{"compound": "YAuH2O4", "space_group": "Pm", "method": "r²SCAN", "remark": "doubtful: it includes the strain energy of another functional's geometry", "mixing energy relative to YHO2 and AuHO2 in the Pmn21 structure [meV per atom]": 77.90}
{"compound": "Fe3PtPd4Ni4", "space_group": "Pm", "method": "SevenNet-0 (machine-learned potential)", "formation energy from the elements [eV/atom]": 0.0}
{"compound": "NiAl5(100) surface", "space_group": "C2/m", "system": "6.7 Å thick film", "method": "PBE", "surface energy [J/m²]": 0.9}
{"compound": "Mn2ZnAl", "space_group": "P4/mmm", "method": "PET-OMat-S (machine-learned potential)", "Voigt–Reuss–Hill shear modulus [GPa]": 82.23, "isotropic Young's modulus in the Voigt–Reuss–Hill (VRH) scheme [GPa]": 194.8, "elastic stiffness c11 [GPa]": 218.3, "elastic stiffness c12 [GPa]": 39.87, "elastic stiffness c13 [GPa]": 65.14, "elastic stiffness c33 [GPa]": 155.0}
{"compound": "Co2GeSi", "space_group": "P21", "system": "(001) surface, 13.7 Å film", "method": "PBEsol", "remark": "doubtful: it includes the strain energy of another functional's geometry", "surface energy [J/m²]": 2.2}
{"compound": "ordered ZnSe0.2Te0.8", "space_group": "I-4", "method": "PET-MAD-S 1.6 (machine-learned potential)", "Voigt–Reuss–Hill shear modulus [GPa]": 25.11, "isotropic Young's modulus in the Voigt–Reuss–Hill (VRH) scheme [GPa]": 64.32, "elastic stiffness c11 [GPa]": 76.70, "elastic stiffness c12 [GPa]": 32.06, "elastic stiffness c13 [GPa]": 38.07, "elastic stiffness c33 [GPa]": 70.49}
{"compound": "cubic Ti2C", "system": "neutral Ti self-interstitial, supercell of 24 atoms", "method": "PBE", "maximum host-atom displacement Δr_max [Å]": 1.553}
{"compound": "GaPN2O", "space_group": "Cm", "method": "PBEsol", "calculated bandgap [eV]": 3.8}
{"compound": "PtNiGeSi", "space_group": "Pmc2_1", "method": "PET-OMat-S (machine-learned potential)", "frequency of the lowest Γ-point optical mode (negative values denote imaginary frequencies) [1/cm]": 78.05}
{"compound": "WMoTe4", "space_group": "P-6m2", "method": "HSE06@PBE", "calculated max. energy gap near E_F [eV]": 1.145, "calculated E_gap (HOMO-LUMO) [eV]": 1.145}
{"compound": "L21 LuAu2In", "system": "Mg atom occupying an In lattice site, substituted fraction x = 1/8", "method": "PET-OMat-S (machine-learned potential)", "ΔE_sub [eV]": -0.7}
{"compound": "ordered ZnS0.5Se0.5", "space_group": "P6_3mc", "system": "Cl atom occupying a S lattice site, substituted fraction x = 1/8", "method": "PBE", "unit-cell parameter a [Å]": 3.989, "cell parameter along the c axis [Å]": 13.05, "⟨d_NN⟩ (dopant site, 4-fold coordination) [Å]": 2.616, "relative change in volume per atom [%]": 2.629}
{"compound": "Mg2SnBr6", "space_group": "C2/m", "system": "nanosheet, 2 layers thick", "method": "PBE0@PBE", "electron affinity χ [eV]": 2.9}
{"compound": "InGa2Al2P5", "space_group": "Imm2", "method": "PBEsol", "volume [Å³/atom]": 21}
{"compound": "ordered In0.5Ga0.5Se", "system": "Pb atom occupying an In lattice site in a sheet, substituted fraction x = 1/8", "method": "HSE06@PBE", "remark": "doubtful", "electron affinity χ [eV]": 4.2}
{"compound": "HfZrO4", "space_group": "I41/a", "system": "neutral O vacancy, 24-atom cell, from the pure elements", "method": "PBE", "energy of formation [eV]": 5.9}